First-principles data

## SnS2 monolayer on a polar CuGaP2Se6 monolayer, √3×√3 overlayer rotated by 30° on a 1×1 polar layer strained to match it, the polar layer's out-of-plane polarization pointing into SnS2, which sits on the side holding the Cu
optB86b-vdW results
remark: not checked against measurements
valence band discontinuity (E_v of SnS2 minus E_v of the polar layer): -1.129 eV
E_v of SnS2 (vacuum level below the polar layer set to zero): -6.955 eV
conduction-band offset (CBO) of SnS2 with respect to the polar layer: -0.314 eV
conduction band edge E_c of SnS2 with respect to the vacuum level beneath the polar layer: -5.382 eV

## van der Waals heterostructure of monolayer GaSe on polar monolayer Al2Se3 (α-In2Se3 structure), (1×1)/(1×1) heterostructure, polar layer lattice-matched by strain and polarized away from the GaSe on its six-coordinate side
rev-vdW-DF2 with spin-orbit coupling results
remark: not checked against measurements
valence band discontinuity (E_v of GaSe minus E_v of the polar layer): 0.770 eV
E_v of GaSe (vacuum level below the polar layer set to zero): -4.151 eV
conduction-band offset (CBO) of GaSe with respect to the polar layer: 0.854 eV
conduction band edge E_c of GaSe with respect to the vacuum level beneath the polar layer: -2.409 eV